DFT results

the gas-phase reaction [Ta(OEt)5]2 → 2 Ta(OEt)5; a collision-limit estimate on r2SCAN-D4//PBE0-D3(BJ) (remark: not checked against measurements); log10 of the upper-bound first-order rate constant (s⁻¹) in the high-pressure limit at 200 °C 5.5; log10 of the upper-bound first-order rate constant (s⁻¹) in the high-pressure limit at 300 °C 8.3; log10 of the upper-bound first-order rate constant (s⁻¹) in the high-pressure limit at 400 °C 10.2
O-site F dopant in amorphous InGaZnO (In/Ga/Zn = 2/3/1); HSE06 (relaxed in HSE06) (remark: a learned potential made the glass; not checked against measurements); standard deviation across sites of the reaction energy ΔE for V_O (q = 0) + ½F2 → filled vacancy (q = +1) at E_F = E_CBM 0.48 eV; standard deviation across sites of the reaction energy ΔE for V_O (q = +2) + ½F2 → filled vacancy (q = +1) at E_F = E_CBM 0.50 eV